Calculated properties

formula; system; method; remark; result
Cl-terminated Si(100)-(2×1) (one Cl per dimer atom); "surface Si atom (bonded to Cl and 2 Si, and to F of the adsorbate; 2.0 Å below the adsorbate-free surface's top heavy atom; one of 2 alike) beside reacted XeF2 (split into Xe (with no bond to the surface) and 2 × F (on Si)), adsorbed at a surface density of 0.85 × 10¹⁴ per cm²"; r2SCAN+rVV10; other products may be lower; "silicon–chlorine bond length 2.03 Å; bond length d(Si-Si) 2.33 Å; bond length between surface Si and adsorbate F 1.62 Å"
adsorbate-free W (110) facet; "Si atom (in ClSi; bonded to Cl, and to 3 W of the surface) of the adsorbed product of the step SiH2Cl2 → SiH2Cl* + Cl*, adsorbed at a surface density of 0.88 × 10¹⁴ per cm²"; r2SCAN+rVV10; the product may have lower forms; "silicon–chlorine bond length 2.05 Å; shortest Si–W bond length to the surface 2.47 Å; maximum Si–W bond distance to the substrate 2.64 Å; height above the topmost non-hydrogen atom of the adsorbate-free surface 1.9 Å"